First-principles data

TlGeI₃ [No. 62], magnesium atom occupying a thallium lattice site (Mg_Tl), 1 in 8
functional: r2SCAN meta-GGA
lattice constant a: 10.29 Å
lattice constant b: 4.535 Å
lattice constant c: 16.41 Å
change in volume per atom: 1.931 %

B11 AgTi, indium atom occupying a silver lattice site (In_Ag), 1 in 16
functional: PET-MAD-S 1.6 (machine-learned potential)
substitution energy: -0.30 eV